Simulation summary

Within r²SCAN+D3(BJ)-ATM+SOC, the (100) surface of SrMg2SnSi in I4mm (6.9 Å film) is found to have a density of states N(E) averaged over approximately EF ± 0.2 eV of 0.490 states/eV per atom. Within HSE06 hybrid DFT, the (110) surface of Nb5Mo3 in P4/mmm (11.3 Å film) is found to have a density of states N(E) averaged over approximately EF ± 0.2 eV of 0.708 states/eV per atom. The (100) surface plane of Pt₂Rh₅ in I4/mmm, #139 (6.7 Å slab) was studied in HSE06 hybrid DFT, where its density of states N(E) averaged over approximately EF ± 0.2 eV equals 1.086 states/eV per atom. Within DFT (PBEsol), the (100) surface of La2Cu2Ga in Immm (8.6 Å film) is found to have a density of states N(E) averaged over approximately EF ± 0.2 eV of 0.965 states/eV per atom. Within HSE06 hybrid DFT, the (110) surface of NbW2Mo in F-43m (6.7 Å film) is found to have a density of states N(E) averaged over approximately EF ± 0.2 eV of 0.812 states/eV per atom. Within r2SCAN meta-GGA, the (110) surface of TaWCr2 in Fm-3m (6.4 Å film) is found to have a density of states N(E) averaged over approximately EF ± 0.2 eV of 1.252 states/eV per atom. The (110) surface plane of SnFe₂PbO₆ in Pmn2₁, #31 (8.9 Å slab) was studied in DFT (PBEsol) (remark: not the ground state), where its density of states N(E) averaged over approximately EF ± 0.2 eV equals 0.448 states/eV per atom, its DOS spin polarization near EF equals -66.51 % and its max. atomic spin moment ms equals 3.425 μB. The (10-10) surface of AgGa3Al in P63mc (5.1 Å film) was studied in DFT (PBEsol) (remark: doubtful), where its density of states N(E) averaged over approximately EF ± 0.2 eV equals 0.346 states/eV per atom. Within BEEF-vdW, the (110) surface plane of Al₅NiCoRu₃ in P4mm, #99 (8.3 Å slab) is found to have a density of states N(E) averaged over approximately EF ± 0.2 eV of 0.775 states/eV per atom. Within r²SCAN-L, the (100) surface plane of GaRh₂CaGe in P4/nmm, #129 (8.3 Å slab) is found to have a density of states N(E) averaged over approximately EF ± 0.2 eV of 0.455 states/eV per atom. PdPtSc₂ in Fm-3m, #225 was studied in HSE06 hybrid DFT, where its density of states N(E) averaged over approximately EF ± 0.2 eV equals 0.489 states/eV per atom and its average vF equals 7.514 10⁵ m/s. Within MS-PBEl, the (001) surface of Ti3Cr2N5 in Immm (14.6 Å film) is found to have a density of states N(E) averaged over approximately EF ± 0.2 eV of 0.334 states/eV per atom, a DOS spin polarization near EF of -30.85 % and a max. atomic spin moment ms of 2.492 μB. Within HSE06 hybrid DFT, the (10-10) surface plane of Ga₂ZnY₃ in P-3m1, #164 (4.3 Å slab) (remark: doubtful) is found to have a density of states N(E) averaged over approximately EF ± 0.2 eV of 0.620 states/eV per atom. Within HSE12s, CuNi₂Ti in Pmmn, #59 is found to have a density of states N(E) averaged over approximately EF ± 0.2 eV of 0.380 states/eV per atom. Within vdW-DF-cx, the (010) surface of FeCoPt2 in Cm (4.0 Å film) is found to have a density of states N(E) averaged over approximately EF ± 0.2 eV of 1.118 states/eV per atom, a DOS spin polarization near EF of -68.25 % and a max. atomic spin moment ms of 3.133 μB. Within r2SCAN meta-GGA, the (110) surface plane of NbCs₂Br₂I₄ in C2/m, #12 (13.6 Å slab) is found to have a density of states N(E) averaged over approximately EF ± 0.2 eV of 1.102 states/eV per atom. Within WC, the (100) surface of Zr2AuAl2 in P4/mbm (9.8 Å film) is found to have a density of states N(E) averaged over approximately EF ± 0.2 eV of 0.696 states/eV per atom. The (001) surface plane of CrB-type nickel monoboride (8.9 Å slab) was studied in DFT (PBEsol), where its density of states N(E) averaged over approximately EF ± 0.2 eV equals 0.287 states/eV per atom. The (010) surface of TiNb2Mo3 in Cmm2 (4.5 Å film) was studied in DFT-LDA, where its density of states N(E) averaged over approximately EF ± 0.2 eV equals 1.304 states/eV per atom. The (110) surface plane of VWO₄ in I4₁md, #109 (9.4 Å slab) was studied in r²SCAN+D3(BJ), where its density of states N(E) averaged over approximately EF ± 0.2 eV equals 0.279 states/eV per atom. Within HSE06 hybrid DFT, the (001) surface of V8Mo3 in C2/m (11.3 Å film) is found to have a density of states N(E) averaged over approximately EF ± 0.2 eV of 0.779 states/eV per atom. Within r²SCAN+rVV10, the (110) surface plane of Co₄Fe in I4/m, #87 (13.2 Å slab) is found to have a density of states N(E) averaged over approximately EF ± 0.2 eV of 0.791 states/eV per atom, a DOS spin polarization near EF of -66.35 % and a max. atomic spin moment ms of 2.995 μB. The (110) surface plane of AlAu₂Zr in Fm-3m, #225 (9.3 Å slab) was studied in optPBE-vdW, where its density of states N(E) averaged over approximately EF ± 0.2 eV equals 0.677 states/eV per atom. Within rev-vdW-DF2, a sheet of Sb3Se4 in C2/m (1 layer) (remark: doubtful: it relaxed to a cell whose proportions differ from the given one's by over 8%) is found to have a density of states N(E) averaged over approximately EF ± 0.2 eV of 0.361 states/eV per atom. Within HSE06 hybrid DFT, the (110) surface plane of AlWNbTi in P4mm, #99 (11.5 Å slab) is found to have a density of states N(E) averaged over approximately EF ± 0.2 eV of 0.479 states/eV per atom. ZrPt5Zn4 in P4/mmm was studied in DFT (PBEsol), where its density of states N(E) averaged over approximately EF ± 0.2 eV equals 0.350 states/eV per atom, its shear modulus (VRH average) equals 76.75 GPa, its E_VRH equals 204.0 GPa, its C11 equals 308.8 GPa, its C12 equals 122.1 GPa and its C13 equals 169.0 GPa. NbTi in P4/nmm, #129 was studied in MGGAC, where its density of states N(E) averaged over approximately EF ± 0.2 eV equals 1.518 states/eV per atom and its average vF equals 3.510 10⁵ m/s. The (11-20) surface of Fe2Ni5 in R-3m (4.9 Å film) was studied in DFT (PBEsol), where its density of states N(E) averaged over approximately EF ± 0.2 eV equals 1.496 states/eV per atom, its DOS spin polarization near EF equals -72.73 % and its max. atomic spin moment ms equals 2.957 μB. Within PBEsol+SOC, a thin film exposing the (0001) face of Ni₃Rh₂ (thickness ≈ 10 Å, indexed as {111} in the underlying cubic cell) is found to have a density of states N(E) averaged over approximately EF ± 0.2 eV of 1.747 states/eV per atom, a max. atomic spin moment ms of 0.817 μB and a largest absolute orbital contribution to an atom's magnetic moment of 0.062 μB. Within HISS, the (110) surface plane of InPtY₂ in P4/mmm, #123 (10.0 Å slab) is found to have a density of states N(E) averaged over approximately EF ± 0.2 eV of 0.410 states/eV per atom. The (101) surface plane of B11 AgTi in P4/nmm, #129 (8.1 Å slab) was studied in r²SCAN+SOC (remark: doubtful), where its density of states N(E) averaged over approximately EF ± 0.2 eV equals 0.833 states/eV per atom. Within r2SCAN meta-GGA, the (11-20) surface plane of Ni₃La₂Ge in P-6m2, #187 (8.2 Å slab) is found to have a density of states N(E) averaged over approximately EF ± 0.2 eV of 0.940 states/eV per atom.